Computed values

SnBe3S3Se [Pmm2] by B3PW91 -> calculated band gap Eg 1.2 eV
Ni7PdAl4 [Pm] by HSE -> calculated band gap Eg 0.0 eV
rhombohedral CrTlF₆ [#148], biaxial ε∥ = +0.75%, (0001) plane by LDA -> calculated band gap Eg 0.2 eV
rhombohedral Cu₂Ru₃ [#166] by HSE -> calculated band gap Eg 0.0 eV
tetragonal Al₂CuPt₂CoTi₂ [#115], shear strain of +4.5% between the [001] and [100] directions by TM (remark: not the ground state) -> calculated band gap Eg 0.0 eV
rhombohedral Pt₂Nb₃Ti₃ [#155] by revTPSS -> calculated band gap Eg 0.0 eV
monoclinic CdZn₃Mg₄Se₈ [#5], +3% strain applied along the [001] axis by r2SCAN0 -> calculated band gap Eg 3.8 eV
trigonal IrPdCoFe₃ [#156] by GGA-PBEsol -> calculated band gap Eg 0.0 eV